DFT results

## 4H-SiC, Be–S complex (Be(Si)–S(C)), 4H polytype, charge +1, spin 1/2, on the hexagonal site of Si and the quasi-cubic site of C, about C1 symmetry, nucleus: C with 3 Si at 1.87 Å and 1 Be at 2.08 Å, with the most spin
HSE06 results
smallest-magnitude principal value of the ¹³C hyperfine tensor: 1.53 MHz
middle principal component of the carbon-13 HFC tensor (ordered by magnitude): 1.57 MHz
¹³C hyperfine principal value A_zz (largest in magnitude): 135 MHz
core-polarization contribution to the ¹³C isotropic hyperfine coupling constant: -51.1 MHz

## cubic diamond (C), substitutional Au atom, charge +2, spin 1/2, about C3v symmetry, nucleus: C with 3 C at 1.48 to 1.51 Å and 1 Au at 1.90 Å, 3.16 Å from the atom with the most spin, mean of 3 alike
HSE06 results
smallest-magnitude principal value of the ¹³C hyperfine tensor: -1.66 MHz
middle principal component of the carbon-13 HFC tensor (ordered by magnitude): -2.01 MHz
¹³C hyperfine principal value A_zz (largest in magnitude): 13.8 MHz
core-polarization contribution to the ¹³C isotropic hyperfine coupling constant: -5.51 MHz